DFT results

crystal, system, method, distance between the zinc solute and its closest molybdenum neighbor [Å], Bader charge of the Zn solute [e], Voronoi volume V_V of solute Zn [Å^3]
Zn at the [-111] Σ13 (431) symmetric tilt grain boundary in bcc Mo, "preferred segregation site, areal solute density 1/1.01 nm⁻²", DFT-r2SCAN, 2.52, -0.40, 15.5